Calculated properties

formula	symmetry	case	method	remark	result
InBiTe	Pnma	Sb on the Te site, 1/8 substitution	r2SCAN+rVV10	doubtful	net spin moment of the cell 0.326 μB; largest spin moment on one atom 0.068 μB
HfCrFeAl	F-43m	Zn substituting for Fe, 1 in 8	DFT (PBEsol)	-	net spin moment of the cell 24 μB; largest spin moment on one atom 2.646 μB
Fe4OF7	Imm2	Ru on the Fe site (site 1 of 3), 1/12 substitution	r2SCANh	-	net spin moment of the cell 5 μB; largest spin moment on one atom 3.906 μB
CrPt6Ni	P4/mmm	neutral Pt vacancy (next to 4 Ni and 8 Pt), 32-atom supercell	DFT (r2SCAN)	doubtful: two programs disagree under PBEsol	net spin moment of the cell 18.21 μB